With r2SCAN+rVV10, we obtain for a surface Ga atom (bonded to 4 O, and to O of the adsorbate; 2.4 Å below the adsorbate-free surface's top heavy atom) beside intact adsorbed HCOOH on amorphous InGaZnO4 surface with OH at an areal density of 6.9 nm⁻² (0.86 nm⁻² coverage) (remark: one small patch, and a learned potential made the glass; the surface is metastable, as it has a lower form) a shortest Ga–O bond length of 1.85 Å, a largest bond length d(Ga–O) of 1.94 Å and a length of the Ga-O bond to the adsorbed species of 2.19 Å.